Calculated properties

Compound	Space group	Method	Valence-band separation E_v1 − E_v2 [eV]
ZnInRhO4	Imma	DFT-r2SCAN	0.18
CsTl2HCl4	Fmm2	r2SCAN+rVV10	0.50
C7H5NO5Pb	P21/c	r2SCAN+rVV10	0.09
Be4Si2O7(OH)2	Cmc21	DFT-r2SCAN	0.00
Cs2LiInF6	Fm-3m	DFT-r2SCAN	0.00
Ba2OSe	P4/nmm	r2SCAN+rVV10	0.02
Y6O5F8	C222	DFT-r2SCAN	0.17
FrRb3Au4	R-3m	DFT-r2SCAN	1.54
ordered In0.5Ga0.5S	C2/c	r2SCAN+rVV10	1.57
Ca2YAgSe4	P2/m	r2SCAN+rVV10	0.25
ZrF4·3H2O	P21/c	r2SCAN+rVV10	0.00
AcTeF	P63/mmc	r2SCAN+rVV10	0.00
TlYSnBr6	P-31c	r2SCAN+rVV10	0.25
Cs2Sc2TiSe6	C2/m	r2SCAN+rVV10	0.00
K3LuV2O8	P21/m	DFT-r2SCAN	0.00
C22H24S2	P-1	r2SCAN+rVV10	0.51
TlAlTe2	C2/m	r2SCAN+rVV10	0.49
zinc-blende BP	F-43m	DFT-r2SCAN	0.00
Rb2SnS3	C2/m	r2SCAN+rVV10	0.00
Rb2CdI2Cl2	I4/mmm	r2SCAN+rVV10	0.00
C5H16ClN2O4PPd	P-1	r2SCAN+rVV10	0.49
KSc(SeO4)2	C2/m	DFT-r2SCAN	0.05
SrPb2Br6	R-3m	r2SCAN+rVV10	0.15
CuGaCl4	Pna21	DFT-r2SCAN	0.00